At the harmonic transition-state theory on rev-vdW-DF2 level, the surface reaction CF(a) → C(a) + F(a) on the Co(0001) facet (remark: this method missed its lab check on barriers) shows a log₁₀ of the forward rate constant k$_{f}$ (s⁻¹) at 200 °C of 0.2, a log₁₀ of the forward rate constant k$_{f}$ (s⁻¹) at 300 °C of 2.5, a log₁₀ of the forward rate constant k$_{f}$ (s⁻¹) at 400 °C of 4.1 and a 300 °C reverse rate constant per site at unit coverages, log10(k/s⁻¹) of 0.7.
According to transition-state theory on r2SCAN+rVV10, the reaction [C2H3O2]* + MoO2Br2 → Br* + [C2H3O2]MoO2Br at a full inhibitor layer of acetic acid (bound by AcOH + NH2* → C2H3O2* + NH3; 4.3 per nm²) on a-Si$_{3}$N$_{4}$ with 4.3 NH$_{2}$/nm² and 4.3 NH/nm² (10 Pa gas pressure, 1.16 nm² cell) (remark: not checked against measurements; from a constrained structure, not a true saddle; its edge-sharing tetrahedra may be unusually reactive; one patch of a glass that a learned potential made; the slab has a lower form; with estimated vibrations) has a base-10 logarithm of the Arrhenius A factor for reaction from the adsorbed precursor state in s⁻¹ at 400 °C of 13.2 and a log10 of the rate constant from the adsorbed state in s⁻¹ at 400 °C of -5.2.
According to ωB97M-V/SMD//B3LYP-D4, aqueous SiF-O at a corner of the cage Si4O6, whose other corners bear H (reactant state, dash marks the bond to be attacked) has a Wiberg bond index of the Si–O bond to the leaving group of 0.71, an intrinsic atomic orbital partial charge on the central silicon atom of 2.02 e, an intrinsic atomic orbital (IAO) charge of the departing oxygen of -1.01 e, a HOMO eigenvalue of -12.175 eV and an orbital energy of the possibly diffuse LUMO of 0.788 eV.
At the r2SCAN + a Boltzmann size-effect model level, hexagonal pentatitanium trisilicide (monocrystalline with (0001) top facet, current flow in the plane of that facet and normal to [11$\bar{2}$0], zero surface specularity) (remark: not checked against measurements; its bulk resistivity comes from a calculation that missed its lab check) shows a resistivity at 295 K for a film thickness of 5 nm of 86.0 μΩ-cm, a resistivity at 295 K for a film thickness of 10 nm of 72.9 μΩ-cm and a resistivity at 295 K for a film thickness of 20 nm of 66.4 μΩ-cm.